When FrBiBr6 in R-3 is calculated with PET-MAD-S 1.6 (machine-learned potential), the elastic stiffness coefficient c44 is 4.39 GPa, the isotropic Poisson ratio (VRH) is 0.343, the isotropic aggregate VP is 2.099 km/s, the transverse sound velocity vt of the polycrystalline aggregate is 1.027 km/s and the elastic Debye temperature θD is 104.4 K.
When Cd2Hg2ZnSe5 in R3m is calculated with Stillinger-Weber (force field) (remark: without LO-TO splitting), the top zone-centre optical mode is 309 cm⁻¹.
When NiVCaAs2 in I-4m2 is calculated with N12, the E_f is -0.67 eV/atom.
We ran LDA on ordered BeSe0.5S0.5 in Cmmm and found that its calculated band gap is 4.22 eV.
When Ti6N in P-31m is calculated with MS2, the D(E) averaged from about 0.2 eV below to about 0.2 eV above EF is 0.731 states/eV per atom.
We ran HISS on ordered Pd2Si0.75Ge0.25 in I4mm and found that its D(E) averaged from about 0.4 eV below to about 0.4 eV above EF is 0.115 states/eV per atom and its formation energy referenced to the P4/nmm phases of Pd2Si and Pd2Ge is 3.237 meV atom⁻¹.
When SnRh3 in I4/mmm is calculated with rev-vdW-DF2 (remark: doubtful: it includes the strain energy of another functional's geometry), the energy relative to the P63/mmc phase is 10.29 meV atom⁻¹.
When VBaO2H in P4/mmm is calculated with BLYP, the magnetization M is 0.40 μB/atom.
We ran PET-OMAD-S (machine-learned potential) on InGa3P2Sb2 in R3m (+1.5% shear strain between [11-20] and [1-100]) (remark: without LO-TO splitting) and found that its top zone-centre optical mode is 344 cm⁻¹.
We ran GW (G0W0@HSE06) on lithium tetraselenophosphate in Pmn21 (at a pressure of 6 GPa) and found that its calculated lowest direct band-gap energy E_dir is 3.638 eV.
When PbHgSn2Se4 in Pmmm is calculated with TM, the D(E) averaged from about 0.2 eV below to about 0.2 eV above EF is 0.141 states/eV per atom.
We ran rVV10 on CBiO3 in R-3m (remark: without LO-TO splitting) and found that its top zone-centre optical mode is 1399 cm⁻¹.
We ran PBEsol on AlInCdSe3Te in P1 (+3.6% [100] uniaxial strain) and found that its atomic volume is 28.4 A^3/atom.
When Cr2NbC2 in R-3m (+1.5% [1-100] uniaxial strain) is calculated with SevenNet-l3i5 (machine-learned potential), the lowest zone-center optical phonon frequency (negative if imaginary) is 139.2 cm⁻¹.
When NiLa2P2 in I4/mmm is calculated with LDA (remark: without LO-TO splitting), the top zone-centre optical mode is 447 cm⁻¹.
When AgNb8 in I4/mmm is calculated with PET-OMat-S (machine-learned potential), the atomic volume is 18.3 A^3/atom.
We ran PBEsol on gold (-1.5% [001] uniaxial strain) (remark: doubtful: the k-mesh, or the interpolation on it, may be too coarse) and found that its ρ(300 K) is 2.4 μΩ·cm. Experimentally, unstrained Au (Fm-3m) has a resistivity of 2.2 μΩ cm (bulk value).
We ran optB86b-vdW on SnZn4SiO8 in F-43m and found that its E_f is -1.83 eV/atom.
When C15 TaCo2 in Fd-3m is calculated with r²SCAN, the a is 6.754 Å, the D_calc is 12.88 g/cc, the mean nearest-neighbor separation is 2.525 Å and the Co–neighbour distance averaged over the 6 closest atoms is 2.388 Å. Experimentally, it has a = 6.72 Å (MgCu2 type (C15)). Experimentally, TaCo2 (α, MgZn2 type, P63/mmc) has a density of 12.73 g/cm³ (X-ray density, X-ray diffraction).
We ran r2SCAN+SOC on Hf2AlC in C2/m and found that its D(E) averaged from about 0.4 eV below to about 0.4 eV above EF is 0.286 states/eV per atom.
We ran LDA on InAgCa in I4/mmm and found that its atomic volume is 24.4 A^3/atom.
We ran AFQMC on TlKS in P3m1 and found that its atomization energy per atom is 2.882 eV/atom.
We ran QSGW on KBeSb in P-6m2 and found that its calculated lowest direct band-gap energy E_dir is 2.273 eV.
We ran evGW0@r2SCAN on MgGa2SiN4 in I-42m (at 6 GPa) and found that its calculated lowest direct band-gap energy E_dir is 5.264 eV.